Simulation summary

[PBE+D3(BJ)] InGaSe2 (space group P-6m2), Pb substituting for In, 1 in 8: energy of substitution = 1.34 eV